{"formula": "β-tridymite SiO₂", "xc": "HSE06", "remark": "doubtful", "harmonic mean of the directional hole effective masses [m_0]": 1.410}
{"formula": "In₄Al₃P₆Sb", "sg": "R3m", "xc": "r2SCAN", "harmonic mean of the directional hole effective masses [m_0]": 0.285}
{"formula": "Ge₂Bi₂S₅", "sg": "Cm", "xc": "PBEsol", "harmonic mean of the directional hole effective masses [m_0]": 0.356}
{"formula": "ZrICl", "sg": "P1̄", "xc": "rVV10", "harmonic mean of the directional hole effective masses [m_0]": 1.006, "G_VRH [GPa]": 15.68, "aggregate Young's modulus Y (VRH) [GPa]": 40.05, "ω_max(Γ) of the simulation cell [cm⁻¹]": 292.2, "relative energy vs. C2/m ordering [meV/atom]": 12.99, "VRH Poisson's ratio": 0.277}
{"formula": "GeSi₅", "sg": "P2/c", "xc": "r2SCAN", "harmonic mean of the directional hole effective masses [m_0]": 0.202}
{"formula": "AgCN", "sg": "R3m", "case": "biaxial ε∥ = +0.5%, (112̄0) plane", "xc": "r²SCAN+D3(BJ)", "remark": "doubtful: it relaxed to a cell whose proportions differ from the given one's by over 8%", "harmonic mean of the directional hole effective masses [m_0]": 1.375, "strain energy per atom [meV/atom]": 0.493, "average in-plane normal stress (+ tensile, − compressive) [GPa]": 1.084}
{"formula": "Cs2InH5", "sg": "P4/mmm", "case": "+2% uniaxial strain along [110], other dimensions held", "xc": "PBEsol", "harmonic mean of the directional hole effective masses [m_0]": 0.690, "strain energy per atom [meV/atom]": 0.259, "uniaxial normal stress (compression negative) [GPa]": 0.447}
{"formula": "C₅FeO₅", "sg": "C2/c", "case": "under 1.5 GPa pressure", "xc": "mBEEF", "remark": "doubtful", "harmonic mean of the directional hole effective masses [m_0]": 6.241}